Simulation summary

Task: estimate the r2SCAN result for SrAl2S4 (space group Cccm).
Answer: lattice thermal conductivity along the most conductive direction at 300 K (BTE, r2SCAN) 8.28 W/m-K

Q: What does isotropic Eliashberg theory in r²SCAN give for DyAuIn2 (space group I4/mmm)?
A: The superconducting T_c within the isotropic approximation to Eliashberg theory is 0.1 K.